DFT results

When Ag2HfGeO5 (C2/m) is calculated with r2SCAN meta-GGA, the crystal density is 7.15 g/cm^3, the E_hull (compound itself excluded from the hull) is 103 meV/atom and the cohesive energy is 5.19 eV per atom.
We ran r2SCAN meta-GGA on FeSb (Pbcm) and found that its crystal density is 7.98 g/cm^3, its cohesive energy is 3.52 eV per atom and its DOS(EF) is 0.508 per eV per atom. As measured, FeSb (hexagonal, P63/mmc) has a density of 8.05 g/cm³ (X-ray diffraction).
When CoGaAl (Cc) is calculated with r2SCAN meta-GGA, the crystal density is 6.81 g/cm^3, the E_hull (compound itself excluded from the hull) is 163 meV/atom, the cohesive energy is 3.91 eV per atom and the DOS(EF) is 0.37 per eV per atom.
We ran r²SCAN+U on CuNi4O5 (C2/m) and found that its crystal density is 6.82 g/cm^3 and its E_hull (compound itself excluded from the hull) is 39 meV/atom.